First-principles data

Within PET-OMAD-S (machine-learned potential), the copper cadmium gallium selenide CuCd$_{2}$GaSe$_{4}$ in I$\bar{4}$2m, no. 121 is found to have a ΔH$_{f}$ of -0.49 eV/atom.
the cobalt indium oxide CoInO$_{4}$ in P2$_{1}$/c, no. 14 was studied in DFT (PBEsol), where its ΔH$_{f}$ equals -1.00 eV/atom.
Cd$_{7}$S$_{4}$Se$_{3}$ in Imm2, no. 44 was studied in hybrid DFT (HSE06), where its ΔH$_{f}$ equals -0.77 eV/atom.
Within r2SCAN+D3(BJ), Hf$_{2}$ZrSe$_{4}$Te$_{2}$ in P3m1, no. 156 is found to have a ΔH$_{f}$ of -1.37 eV/atom.
the Cd-Ru-Pd-In compound CdRuPdIn in F$\bar{4}$3m, no. 216 was studied in AM05, where its ΔH$_{f}$ equals -0.09 eV/atom.
Within DFT (r2SCAN), the zirconium molybdenum niobium nitride ZrMo$_{2}$NbN$_{4}$ in P4/mmm, no. 123 is found to have a ΔH$_{f}$ of -0.83 eV/atom.
Cu$_{6}$Si$_{2}$N in Fm$\bar{3}$m, no. 225 was studied in PET-OMAD-S (machine-learned potential), where its ΔH$_{f}$ equals 0.19 eV/atom.
Within hybrid DFT (HSE06), Ta2Fe2MoNi in C2/m (remark: doubtful) is found to have a ΔH$_{f}$ of 0.05 eV/atom.
Within DFT (r2SCAN), CrB-type NbB is found to have a ΔH$_{f}$ of -0.85 eV/atom.
Within SOGGA, Al$_{2}$In$_{2}$NP$_{3}$ in Cm, no. 8 is found to have a ΔH$_{f}$ of -0.25 eV/atom.
TiMoRuPt in Pmmm was studied in OFR2, where its ΔH$_{f}$ equals -0.41 eV/atom.
the hafnium niobium germanide Hf$_{2}$NbGe in P4/mmm, no. 123 was studied in hybrid DFT (HSE06), where its ΔH$_{f}$ equals -0.37 eV/atom.
Within DFT (PBEsol), RbBaSrO$_{6}$Br in R3m, no. 160 is found to have a ΔH$_{f}$ of -1.35 eV/atom.
the scandium indium nitride ScInN$_{2}$ in P2/m, no. 10 was studied in hybrid DFT (HSE06) (remark: doubtful: it includes the strain energy of another functional's geometry), where its ΔH$_{f}$ equals -0.88 eV/atom.
Within DFT (PBEsol), HfGe$_{3}$O$_{8}$ in P2/m, no. 10 is found to have a ΔH$_{f}$ of -2.14 eV/atom.
Within DFT (PBEsol), HfZrCN in Pmm2, no. 25 is found to have a ΔH$_{f}$ of -1.33 eV/atom.
Within r2SCAN+rVV10, the La-Ni-Ga compound LaNiGa in C2/m, no. 12 is found to have a ΔH$_{f}$ of -0.54 eV/atom.
Within DFT (PBEsol), GaAl$_{2}$B$_{2}$Sb$_{5}$ in R3m, no. 160 is found to have a ΔH$_{f}$ of 0.24 eV/atom.
the titanium vanadium silicide Ti$_{3}$VSi$_{2}$ in Cmmm, no. 65 was studied in SevenNet-l3i5 (machine-learned potential) (remark: doubtful: it relaxed to a cell whose proportions differ from the given one's by over 8%), where its ΔH$_{f}$ equals -0.58 eV/atom.
Within DFT (PBEsol), the Ba-La compound Ba$_{3}$La in Cmmm, no. 65 is found to have a ΔH$_{f}$ of 0.13 eV/atom.
Within PBEsol+D3(BJ), Zn3CdSb8 in P1 (remark: doubtful: it includes the strain energy of another functional's geometry) is found to have a ΔH$_{f}$ of 0.15 eV/atom.
the Ti-Ni-Cu compound Ti$_{4}$NiCu in P4/mmm, no. 123 was studied in DFT-LDA, where its ΔH$_{f}$ equals -0.23 eV/atom.
Within DFT-LDA, the indium gallium arsenide InGaAs$_{2}$ in I$\bar{4}$2d, no. 122 is found to have a ΔH$_{f}$ of -0.26 eV/atom.
the copper zinc lead selenide Cu$_{2}$ZnPbSe$_{4}$ in I$\bar{4}$, no. 82 was studied in DFT (r2SCAN), where its ΔH$_{f}$ equals -0.41 eV/atom.
the lanthanum tungsten nitride LaWN$_{2}$ in P4/mmm, no. 123 was studied in r2SCAN+SOC, where its ΔH$_{f}$ equals -1.17 eV/atom.
Within r2SCAN+D3(BJ)-ATM, the scandium oxide Sc$_{2}$O in I4$_{1}$/amd, no. 141 is found to have a ΔH$_{f}$ of -2.20 eV/atom.
the indium gallium phosphide In$_{3}$Ga$_{2}$P$_{5}$ in I$\bar{4}$m2, no. 119 was studied in DFT (r2SCAN), where its ΔH$_{f}$ equals -0.41 eV/atom.
Within PET-MAD-S 1.6+D3(BJ) (machine-learned potential), Cs2CaThSe4 in P2/m is found to have a ΔH$_{f}$ of -2.00 eV/atom.
the copper cadmium aluminum telluride CuCdAlTe$_{3}$ in Cm, no. 8 was studied in PET-MAD-S 1.6 (machine-learned potential), where its ΔH$_{f}$ equals -0.47 eV/atom.
the zinc indium gallium telluride ZnInGaTe$_{4}$ in I$\bar{4}$, no. 82 was studied in rev-vdW-DF2, where its ΔH$_{f}$ equals -0.45 eV/atom.
B4PAs2Sb in Pmm2 was studied in DFT (PBEsol), where its ΔH$_{f}$ equals 0.04 eV/atom.
Within DFT (r2SCAN), SrLaAgSSe$_{2}$ in Cmcm, no. 63 is found to have a ΔH$_{f}$ of -1.84 eV/atom.